DFT results

vdW-DF2 gives AuCuZn₂ [Pmmn] a D(E) averaged from about 0.4 eV below to about 0.4 eV above E_F of 0.316 states/eV per atom.